Calculated properties

zirconium molybdenum hafnium silicide (Zr2MoHfSi4) [#6]; DFT (r2SCAN); enthalpy of formation: -0.71 eV/atom
Nb4CN3 [#156], P3m1 order with 25% unlike pairs; DFT (r2SCAN); enthalpy of formation: -0.99 eV/atom